{"compound": "cubic Sr5Mg3Ge4 (strontium magnesium germanide)", "space_group": "P-43m", "method": "PET-OMAD-S (machine-learned potential)", "VRH shear modulus G [GPa]": 11.54, "Young's modulus (Voigt–Reuss–Hill average) [GPa]": 30.99, "highest Γ-point phonon frequency of the simulation cell [1/cm]": 195.6, "mixing energy relative to Mg2Ge and Sr2Ge in the Fm-3m structure [meV atom⁻¹]": 20.81, "isotropic Poisson ratio (VRH)": 0.343, "polycrystalline longitudinal elastic wave velocity vl [km s⁻¹]": 3.636}
{"compound": "orthorhombic P2SSe2", "space_group": "Immm", "method": "GGA-PBEsol", "VRH shear modulus G [GPa]": 41.74, "Young's modulus (Voigt–Reuss–Hill average) [GPa]": 104.3, "highest Γ-point phonon frequency of the simulation cell [1/cm]": 330.1, "isotropic Poisson ratio (VRH)": 0.249, "polycrystalline longitudinal elastic wave velocity vl [km s⁻¹]": 5.283, "transverse sound velocity vt of the polycrystalline aggregate [km s⁻¹]": 3.054}
{"compound": "monoclinic ThCaI4Br2", "space_group": "C2", "method": "PET-MAD-S 1.6+D3(BJ) (machine-learned potential)", "VRH shear modulus G [GPa]": 7.39, "Young's modulus (Voigt–Reuss–Hill average) [GPa]": 18.49, "highest Γ-point phonon frequency of the simulation cell [1/cm]": 206.3, "mixing energy relative to CaThI6 and CaThBr6 in the C2/m structure [meV atom⁻¹]": 7.148, "isotropic Poisson ratio (VRH)": 0.252}
{"compound": "monoclinic HgAg2GeS2Te2", "space_group": "C2", "method": "MACE-MPA-0 (machine-learned potential)", "VRH shear modulus G [GPa]": 10.98, "Young's modulus (Voigt–Reuss–Hill average) [GPa]": 29.96, "isotropic Poisson ratio (VRH)": 0.365, "polycrystalline longitudinal elastic wave velocity vl [km s⁻¹]": 2.949, "transverse sound velocity vt of the polycrystalline aggregate [km s⁻¹]": 1.361, "elastic Debye temperature θD [K]": 149.8}
{"compound": "Li3Lu2ScPt3Sn3", "space_group": "Imm2", "method": "PET-OMAD-S (machine-learned potential)", "VRH shear modulus G [GPa]": 47.31, "Young's modulus (Voigt–Reuss–Hill average) [GPa]": 123.4, "isotropic Poisson ratio (VRH)": 0.304, "polycrystalline longitudinal elastic wave velocity vl [km s⁻¹]": 3.962, "transverse sound velocity vt of the polycrystalline aggregate [km s⁻¹]": 2.102, "elastic Debye temperature θD [K]": 269.2}
{"compound": "tetragonal BaSr2Ga intermetallic", "space_group": "P4mm", "method": "PET-OMAD-S (machine-learned potential)", "VRH shear modulus G [GPa]": 11.07, "Young's modulus (Voigt–Reuss–Hill average) [GPa]": 26.87, "elastic stiffness c11 [GPa]": 34.28, "elastic stiffness c12 [GPa]": 6.97, "elastic stiffness c13 [GPa]": 9.92, "elastic stiffness c33 [GPa]": 21.01}
{"compound": "tetragonal LaSc5Al4 intermetallic", "space_group": "P4/mmm", "method": "PET-OMat-S (machine-learned potential)", "VRH shear modulus G [GPa]": 31.41, "Young's modulus (Voigt–Reuss–Hill average) [GPa]": 79.67, "elastic stiffness c11 [GPa]": 77.14, "elastic stiffness c12 [GPa]": 50.10, "elastic stiffness c13 [GPa]": 51.02, "elastic stiffness c33 [GPa]": 61.75}
{"compound": "tetragonal V2Fe3Al intermetallic", "space_group": "P4/mmm", "method": "PET-OMat-S (machine-learned potential)", "VRH shear modulus G [GPa]": 92.08, "Young's modulus (Voigt–Reuss–Hill average) [GPa]": 237.1, "elastic stiffness c11 [GPa]": 285.9, "elastic stiffness c12 [GPa]": 141.9, "elastic stiffness c13 [GPa]": 128.7, "elastic stiffness c33 [GPa]": 300.5}
{"compound": "orthorhombic WRuCu2 intermetallic", "space_group": "Ama2", "method": "SevenNet-l3i5 (machine-learned potential)", "VRH shear modulus G [GPa]": 50.12, "Young's modulus (Voigt–Reuss–Hill average) [GPa]": 140.2, "isotropic Poisson ratio (VRH)": 0.399, "polycrystalline longitudinal elastic wave velocity vl [km s⁻¹]": 4.844, "transverse sound velocity vt of the polycrystalline aggregate [km s⁻¹]": 1.988, "elastic Debye temperature θD [K]": 281.4}
{"compound": "V2PdN", "space_group": "P63/mmc", "method": "PET-MAD-S 1.6 (machine-learned potential)", "VRH shear modulus G [GPa]": 65.60, "Young's modulus (Voigt–Reuss–Hill average) [GPa]": 179.2, "elastic stiffness c11 [GPa]": 303.8, "elastic stiffness c12 [GPa]": 131.3, "elastic stiffness c13 [GPa]": 207.9, "elastic stiffness c33 [GPa]": 357.8}
{"compound": "orthorhombic Ca2Al2Se5 (calcium aluminum selenide)", "space_group": "Ima2", "method": "MACE-MPA-0 (machine-learned potential)", "VRH shear modulus G [GPa]": 20.79, "Young's modulus (Voigt–Reuss–Hill average) [GPa]": 54.66, "isotropic Poisson ratio (VRH)": 0.315, "polycrystalline longitudinal elastic wave velocity vl [km s⁻¹]": 4.443, "transverse sound velocity vt of the polycrystalline aggregate [km s⁻¹]": 2.310, "elastic Debye temperature θD [K]": 263.1}
{"compound": "CuAgBi2O4", "space_group": "C2/m", "method": "GGA-PBEsol", "VRH shear modulus G [GPa]": 19.38, "Young's modulus (Voigt–Reuss–Hill average) [GPa]": 52.79, "highest Γ-point phonon frequency of the simulation cell [1/cm]": 641.3, "mixing energy relative to CuBiO2 and AgBiO2 in the C2/m structure [meV atom⁻¹]": -4.468, "isotropic Poisson ratio (VRH)": 0.362, "polycrystalline longitudinal elastic wave velocity vl [km s⁻¹]": 3.368}
{"compound": "rhombohedral Zn3HgS3Te", "space_group": "R3m", "method": "PET-MAD-S 1.6+D3(BJ) (machine-learned potential)", "VRH shear modulus G [GPa]": 22.23, "Young's modulus (Voigt–Reuss–Hill average) [GPa]": 59.66, "elastic stiffness c11 [GPa]": 92.06, "elastic stiffness c12 [GPa]": 42.02, "elastic stiffness c13 [GPa]": 44.82, "elastic stiffness c33 [GPa]": 123.2}
{"compound": "V4FeW3", "space_group": "Im-3m", "method": "PET-OMat-S (machine-learned potential)", "VRH shear modulus G [GPa]": 81.83, "Young's modulus (Voigt–Reuss–Hill average) [GPa]": 219.3, "highest Γ-point phonon frequency of the simulation cell [1/cm]": 308.2, "mixing energy relative to VW and VFe in the Pm-3m structure [meV atom⁻¹]": 18.39, "isotropic Poisson ratio (VRH)": 0.340, "polycrystalline longitudinal elastic wave velocity vl [km s⁻¹]": 5.305}
{"compound": "trigonal Al4N3P", "space_group": "P3m1", "method": "MACE-MPA-0 (machine-learned potential)", "VRH shear modulus G [GPa]": 73.36, "Young's modulus (Voigt–Reuss–Hill average) [GPa]": 188.9, "elastic stiffness c11 [GPa]": 236.9, "elastic stiffness c12 [GPa]": 94.77, "elastic stiffness c13 [GPa]": 99.02, "elastic stiffness c33 [GPa]": 279.1}
{"compound": "cubic TaIrSi (tantalum iridium silicide)", "space_group": "F-43m", "method": "GGA-PBEsol", "VRH shear modulus G [GPa]": 89.06, "Young's modulus (Voigt–Reuss–Hill average) [GPa]": 236.5, "elastic stiffness c11 [GPa]": 315.2, "elastic stiffness c12 [GPa]": 185.8, "elastic stiffness c44 [GPa]": 110.3}
{"compound": "hexagonal LaLuO3 (lanthanum lutetium oxide)", "space_group": "P-6m2", "method": "PET-OMat-S+D3(BJ) (machine-learned potential)", "VRH shear modulus G [GPa]": 33.20, "Young's modulus (Voigt–Reuss–Hill average) [GPa]": 90.32, "elastic stiffness c11 [GPa]": 140.4, "elastic stiffness c12 [GPa]": 97.53, "elastic stiffness c13 [GPa]": 49.81, "elastic stiffness c33 [GPa]": 322.4}
{"compound": "monoclinic NaLi3Sr2O4 (sodium lithium strontium oxide)", "space_group": "Cm", "method": "SevenNet-0 (machine-learned potential)", "VRH shear modulus G [GPa]": 39.97, "Young's modulus (Voigt–Reuss–Hill average) [GPa]": 99.44, "highest Γ-point phonon frequency of the simulation cell [1/cm]": 517.3, "mixing energy relative to Na2SrO2 and Li2SrO2 in the P-3m1 structure [meV atom⁻¹]": 18.46, "isotropic Poisson ratio (VRH)": 0.244, "polycrystalline longitudinal elastic wave velocity vl [km s⁻¹]": 5.775}
{"compound": "orthorhombic Tb2MnCo3Si4 (terbium manganese cobalt silicide)", "space_group": "C222", "method": "PET-OMat-S (machine-learned potential)", "VRH shear modulus G [GPa]": 82.78, "Young's modulus (Voigt–Reuss–Hill average) [GPa]": 207.6, "highest Γ-point phonon frequency of the simulation cell [1/cm]": 412.4, "mixing energy relative to TbMn2Si2 and TbCo2Si2 in the I4/mmm structure [meV atom⁻¹]": 14.32, "isotropic Poisson ratio (VRH)": 0.254, "polycrystalline longitudinal elastic wave velocity vl [km s⁻¹]": 5.841}
{"compound": "tetragonal SnSi5 (tin silicide)", "space_group": "I-4m2", "method": "WC", "VRH shear modulus G [GPa]": 50.52, "Young's modulus (Voigt–Reuss–Hill average) [GPa]": 125.2, "elastic stiffness c11 [GPa]": 155.5, "elastic stiffness c12 [GPa]": 29.42, "elastic stiffness c13 [GPa]": 54.51}
{"compound": "Mg3CdSTe3", "space_group": "R3m", "method": "PBEsol+D3(BJ)", "VRH shear modulus G [GPa]": 11.33, "Young's modulus (Voigt–Reuss–Hill average) [GPa]": 31.24, "elastic stiffness c11 [GPa]": 65.52, "elastic stiffness c12 [GPa]": 39.50, "elastic stiffness c13 [GPa]": 31.32}
{"compound": "trigonal CoNi3Cu2 intermetallic", "space_group": "P3m1", "method": "EAM (force field)", "VRH shear modulus G [GPa]": 72.41, "Young's modulus (Voigt–Reuss–Hill average) [GPa]": 187.3, "elastic stiffness c11 [GPa]": 276.5, "elastic stiffness c12 [GPa]": 104.1, "elastic stiffness c13 [GPa]": 78.47, "elastic stiffness c33 [GPa]": 282.6}
{"compound": "rhombohedral In3Ga2Al2P7 (indium gallium aluminum phosphide)", "space_group": "R3m", "method": "PET-OMAD-S+D3(BJ) (machine-learned potential)", "VRH shear modulus G [GPa]": 34.97, "Young's modulus (Voigt–Reuss–Hill average) [GPa]": 91.21, "elastic stiffness c11 [GPa]": 130.7, "elastic stiffness c12 [GPa]": 53.47, "elastic stiffness c13 [GPa]": 45.49, "elastic stiffness c33 [GPa]": 148.4}
{"compound": "hexagonal HfZrN2 (hafnium zirconium nitride)", "space_group": "P6_3/mmc", "method": "PET-OMat-S (machine-learned potential)", "VRH shear modulus G [GPa]": 159.1, "Young's modulus (Voigt–Reuss–Hill average) [GPa]": 389.9, "elastic stiffness c11 [GPa]": 452.4, "elastic stiffness c12 [GPa]": 136.5, "elastic stiffness c13 [GPa]": 129.0, "elastic stiffness c33 [GPa]": 436.4}